DFT results

With DFT (PBEsol), we obtain for rhombohedral Li₂BiNbO₆ (space group R3, #146) (-1.5% (0001) biaxial strain, out-of-plane dimension fixed) (remark: doubtful) a hole effective mass (harmonic mean over directions) of 2.167 m_e. Calculations on orthorhombic PbSrHf₂O₆ (space group Pmm2, #25) with DFT (PBE) yield a volume per atom of 14.5 Å3/atom. With LAK, we obtain for SnGeSi2O8 (space group Cmm2) (-3% biaxial strain in the (001) plane, other dimensions held) a hole effective mass (harmonic mean over directions) of 1.363 m_e, an E_strain of 32.89 meV per atom and an average in-plane normal stress (+ tensile, − compressive) of -19.60 GPa. With revTPSS, we obtain for monoclinic Sn₈S₃Se₃Te₂ (space group Pm, #6) a hole effective mass (harmonic mean over directions) of 0.340 m_e. In the lab, RbF (Fm-3m) shows a band gap of 10.3 eV (NaCl structure). Calculations on rock-salt RbF (space group Fm-3m) with DFT (PBE) yield a computed energy gap of 5.51 eV. With HSE06@PBE, we obtain for monoclinic Al₂PAs (space group Pm, #6) a computed energy gap of 2.01 eV. With rev-vdW-DF2, we obtain for hexagonal WMoTe₄ (space group P6̄m2, #187) (+1.6% strain applied along the [11̄00] axis) a volume per atom of 25.6 Å3/atom. Calculations on monoclinic Na₃Y₃Se₅S (space group Cm, #8) with DFT (PBEsol) yield a volume per atom of 24.4 Å3/atom. With PET-OMat-S (machine-learned potential), we obtain for a 2D sheet of molybdenum disulfide (in-plane εxx = εyy = -2.4%) an E_strain of 16.25 meV per atom and an average in-plane stress σ2D (+ tensile, − compressive) of -3.869 N/m. With PET-OMat-S (machine-learned potential), we obtain for orthorhombic CuCrSnS₄ (space group Imma, #74) (shear strain of +3% between the [100] and [001] directions) an E_strain of 2.631 meV per atom and a shear stress of 1.407 GPa. With PET-MAD-S 1.6 (machine-learned potential), we obtain for orthorhombic Ga₂S₂Se (space group Imm2, #44) (ε_biax = +2.4% in the (100) plane) (remark: without LO-TO splitting) an ω_max(Γ) of 327 cm^-1. When Mo3Ga (Pm-3n) is measured, a = 4.944 Å (A15). Calculations on A15 Mo₃Ga with r2SCAN meta-GGA yield a mass density of 9.818 g/cc, a mean nearest-neighbour distance of 2.546 angstrom, a lattice parameter a of 4.946 angstrom and an average Ga-site bond length (12 nearest neighbors) of 2.765 angstrom. With DFT (PBEsol), we obtain for tetragonal Sr₂ZrTiO₆ (space group P4mm, #99) a mass density of 5.213 g/cc, a mean nearest-neighbour distance of 2.100 angstrom, a lattice parameter a of 4.003 angstrom, a c-axis length of 8.157 angstrom and a minimum nearest-neighbour distance for Ti of 1.812 angstrom. With SevenNet-0 (machine-learned potential), we obtain for orthorhombic Fe₃PtPdNi (space group Amm2, #38) (-0.8% strain applied along the [100] axis) an E_strain of 0.412 meV per atom and a stress along the uniaxial loading direction (positive for tension) of -1.274 GPa. With SCAN, we obtain for PbSnSeTe (space group P4/mmm) (-1.5% biaxial strain in the (001) plane) an E_strain of 6.088 meV per atom and an average in-plane normal stress (+ tensile, − compressive) of -2.156 GPa. With r2SCAN+D4, we obtain for orthorhombic lanthanum aluminate (space group Imma, #74) (+3.6% (001) biaxial strain, out-of-plane dimension fixed) an E_strain of 38.76 meV per atom and an average in-plane normal stress (+ tensile, − compressive) of 15.26 GPa. With PBE+D3(BJ), we obtain for tetragonal magnesium chloride (space group P4̄m2, #115) a Voigt–Reuss–Hill shear modulus of 6.96 GPa, a VRH Young's modulus of 18.01 GPa, an energy relative to the R3̄m phase of 122.5 meV per atom and a VRH Poisson's ratio of 0.294. Calculations on orthorhombic MnCo₇ (space group Pmm2, #25) with DFT (PBE) (remark: doubtful) yield a magnetic moment per atom of 0.97 Bohr magnetons per atom. With MACE-MPA-0 (machine-learned potential), we obtain for rhombohedral copper stannate (space group R3̄, #148) (remark: not the ground state; without LO-TO splitting) an ω_max(Γ) of 523 cm^-1. With HSE06@PBE, we obtain for tetragonal CaAl₂ZrO₆ (space group P4/mmm, #123) a computed lowest direct bandgap of 4.446 eV. With r2SCAN meta-GGA, we obtain for Sn2SeTe3 (space group Pm) (remark: doubtful) a DOS within ~0.2 eV of EF of 0.110 states/eV per atom. Calculations on tetragonal VNbO₄ (space group P4̄m2, #115) with DFT (PBEsol) yield a mass density of 5.865 g/cc, a mean nearest-neighbour distance of 1.963 angstrom, a lattice parameter a of 3.419 angstrom, a c-axis length of 5.034 angstrom and an average V-site bond length (4 nearest neighbors) of 1.971 angstrom. With PBE0, we obtain for hexagonal H₄AsF (space group P6₃mc, #186) a computed energy gap of 6.73 eV. With DFT (PBEsol), we obtain for hexagonal TaNb₅N₆ (space group P6̄2m, #189) (+1.6% (0001) biaxial strain, out-of-plane dimension fixed) a mean nearest-neighbour distance of 2.206 angstrom, a minimum distance from Ta to its nearest neighbors of 2.199 angstrom and a longest Ta–neighbour distance in the first coordination sphere of 2.199 angstrom. With AM05, we obtain for rhombohedral ZrTiS₄ (space group R3̄m, #166) a DOS within ~0.2 eV of EF of 0.451 states/eV per atom. With DFT (PBEsol), we obtain for marcasite-type RuAs2 (space group Pnnm) a Voigt–Reuss–Hill shear modulus of 114.9 GPa, a VRH Young's modulus of 281.4 GPa, a VRH Poisson's ratio of 0.224, a longitudinal wave velocity of the polycrystalline aggregate of 6.209 km/s and an isotropic aggregate VS of 3.703 km/s. With MACE-MPA-0 (machine-learned potential), we obtain for monoclinic LuInGa₂O₆ (space group Cm, #8) a softest optical mode frequency at q = 0 (negative if unstable) of 50.99 cm^-1. With PBE+U, we obtain for rhombohedral Mg₄MnO₅ (space group R3̄m, #166) (+1.6% axial strain along [0001] at fixed cross-section) a largest atomic spin magnetic moment of 4.531 Bohr magnetons. With DFT (PBEsol), we obtain for rhombohedral Au₄InBi (space group R3, #146) (-1.5% strain applied along the [0001] axis) a mean transverse normal strain of 0.689 %. With DFT (PBE), we obtain for tetragonal GeSc₂Se₂Te₂ (space group I4̄m2, #119) a computed energy gap of 0.15 eV. With PBE+D3(BJ), we obtain for monoclinic CuInF₄ (space group C2/m, #12) (ε_biax = -1.6% in the (001) plane) a volume per atom of 14.1 Å3/atom. Calculations on trigonal Nb₂S₃Se (space group P3m1, #156) with DFT-LDA yield a volume per atom of 19.2 Å3/atom.